Computed values

* glassy phosphosilicate network of composition Si32P4O74 with 0.125 P atoms per Si, reaction P-O + HBr → P-Br + H-O of one molecule with one P-O bond, for cleavage of one 1.6 Å bond selected for a low transition-state energy, where the attacked P has 4 O neighbors and the departing O has 2 P neighbors, with an P–O–P angle of 133°: r2SCAN+rVV10 (remark: this method missed its lab check on reaction energies; the glass is a bond-switching model) ΔG of reaction at 25 °C, 1 bar per gas 1.42 eV, ΔG of reaction at 400 °C, 1 bar per gas 2.03 eV, ΔG of reaction at 900 °C, 1 bar per gas 2.81 eV
* amorphous Hf2Si2O5N2, reaction Si-N + HCl → Si-Cl + H-N of one molecule with one Si-N bond, at one 1.75 Å bond picked for a low transition state, with the attacked Si bonded to 2 O and 2 N, and the leaving N to 3 Si at angles of 110° and 120° to the bond: r2SCAN+rVV10 (remark: this method missed its lab check on reaction energies; a learned potential made the glass; other bonds change too; the search is unsure in glasses with a metal; the attacked bond doesn't fully break) ΔG of reaction at 25 °C, 1 bar per gas 1.07 eV, ΔG of reaction at 400 °C, 1 bar per gas 1.68 eV, ΔG of reaction at 900 °C, 1 bar per gas 2.48 eV
* amorphous phase of MgSiO3, reaction Mg-O + HCl → Mg-Cl + H-O of one molecule with one Mg-O bond, attack at Mg in 6-fold O coordination, breaking a typical 2.35 Å bond to O, which has 1 Si and 3 Mg nearest neighbors and bond angles of 79°, 113° and 126° with that bond: r2SCAN+rVV10 (remark: this method missed its lab check on reaction energies; a learned potential made the glass; other bonds change too; the search is unsure in glasses with a metal; the molecule splits at another bond first) ΔG of reaction at 25 °C, 1 bar per gas 1.40 eV, ΔG of reaction at 400 °C, 1 bar per gas 1.99 eV, ΔG of reaction at 900 °C, 1 bar per gas 2.75 eV